Simulation summary

## AlSCl in P3m1, ε_[1-100] = +1%, uniaxial
revTPSS results
calculated band gap: 3.8 eV